{"compound": "MnFe3", "space_group": "P63/mmc, hexagonal", "system": "(0001) surface, thickness t = 3.9 Å", "method": "HSE", "remark": "doubtful", "electron work function [eV]": 4.4}